DFT results

Within r²SCAN, AuBiO<sub>2</sub> (P2<sub>1</sub>/m) is found to have an atomic volume of 17.5 Å³/atom.